the aqueous cleavage of the P-O bond of PH(O)(OCH2CH3)-OCH2CH3 by OH⁻, 3 further explicit waters, etchant at 1 mol/L, associative path by B3LYP-D4/C-PCM (remark: this method missed its lab check) -> rise in G at 25 °C evaluated between the same two points as the ωB97M-V barrier 75.9 kJ mol⁻¹
the aqueous cleavage of the Si-O bond of Si(CH3)-O at a corner of the cage Si4O6, whose other corners bear H (a cluster model of a low-k organosilicate) by HF with H3O⁺, 3 further explicit waters, etchant at 1 mol/L, its parts already together, associative path by B3LYP-D4/C-PCM (remark: this method missed its lab check) -> rise in G at 25 °C evaluated between the same two points as the ωB97M-V barrier 70.1 kJ mol⁻¹
the aqueous cleavage of the Si-C bond of Si(CH2SiH3)2(OH)-CH2SiH3 (a cluster model of SiC or SiCO) by acid hydrolysis with H3O⁺, 3 further explicit waters, etchant at 1 mol/L, dissociative path by B3LYP-D4/C-PCM (remark: this method missed its lab check; probably too high, as the hydronium must stay beside the bond) -> rise in G at 25 °C evaluated between the same two points as the ωB97M-V barrier 157.5 kJ mol⁻¹
aqueous cleavage of the Si-O bond of SiF3-OSi(CH3)3 (a cluster model of a silylated oxide or low-k film) by HF with H3O⁺, associative mechanism, 3 additional explicit waters, preformed etchant complex at 1 mol/L by B3LYP-D4/C-PCM (remark: this method missed its lab check) -> rise in G at 25 °C evaluated between the same two points as the ωB97M-V barrier 53.4 kJ mol⁻¹
NH$_{3}$-aided aqueous reaction of water with the GaAs model cluster Ga(OH)$_{2}$(H$_{2}$O)-AsH$_{2}$ that breaks the Ga–As bond, hydrolysis reaction, 3 additional explicit waters, etchant concentration 1 mol/L by B3LYP-D4/C-PCM (remark: this method missed its lab check; the metal has fewer neighbors than in many solids, so may react far more easily than its film; the metal may hold too few waters; ωB97M-V's barriers on metals are below measured ones) -> rise in G at 25 °C evaluated between the same two points as the ωB97M-V barrier 79.7 kJ mol⁻¹
the aqueous cleavage of the Si-Si bond of Si(GeH3)2(OH)-SiH3 (a cluster model of SiGe) by HF, 3 further explicit waters, etchant at 1 mol/L, associative path by B3LYP-D4/C-PCM (remark: this method missed its lab check) -> rise in G at 25 °C evaluated between the same two points as the ωB97M-V barrier 112.6 kJ mol⁻¹
Si-C bond breaking by F⁻ in the water-solvated SiF$_{3}$-CH$_{3}$ cluster model of a low-dielectric-constant organosilicate, 3 added explicit waters, c(etchant) = 1 mol/L, along the associative path by B3LYP-D4/C-PCM (remark: this method missed its lab check) -> rise in G at 25 °C evaluated between the same two points as the ωB97M-V barrier 140.1 kJ mol⁻¹
reaction of the OH⁻ anion with Si(OSiH$_{3}$)(OH)$_{2}$–OSiH$_{3}$ (model compound for SiO$_{2}$) that cleaves the Si–O linkage in water, 3 added explicit waters, c(etchant) = 1 mol/L, along the associative path by B3LYP-D4/C-PCM (remark: this method missed its lab check) -> rise in G at 25 °C evaluated between the same two points as the ωB97M-V barrier 72.9 kJ mol⁻¹
the aqueous cleavage of the Si-O bond of SiH3-OSiH3 (a cluster model of hydrogen silsesquioxane) by HF2⁻, 3 further explicit waters, etchant at 1 mol/L, associative path by B3LYP-D4/C-PCM (remark: this method missed its lab check) -> rise in G at 25 °C evaluated between the same two points as the ωB97M-V barrier 71.1 kJ mol⁻¹
Si-H bond cleavage in Si(SiH$_{3}$)F$_{2}$-H (Si cluster model) by aqueous F⁻, 3 added explicit waters, c(etchant) = 1 mol/L, along the associative path by B3LYP-D4/C-PCM (remark: this method missed its lab check) -> rise in G at 25 °C evaluated between the same two points as the ωB97M-V barrier 84.7 kJ mol⁻¹
aqueous cleavage of the Si-H bond of Si-H on the dimer of a nine-atom cage cut from Si(100) and capped with H (a cluster model of silicon) by OH⁻, 3 added explicit waters, c(etchant) = 1 mol/L, along the associative path by B3LYP-D4/C-PCM (remark: this method missed its lab check) -> rise in G at 25 °C evaluated between the same two points as the ωB97M-V barrier 95.0 kJ mol⁻¹
Si-Si bond-breaking attack of OH⁻(aq) on the SiH$_{2}$(OH)-SiH(SiH$_{3}$)$_{2}$ cluster model of silicon, 3 additional explicit water molecules, 1 M etchant, direct pathway without adduct formation by B3LYP-D4/C-PCM (remark: this method missed its lab check) -> rise in G at 25 °C evaluated between the same two points as the ωB97M-V barrier 82.6 kJ mol⁻¹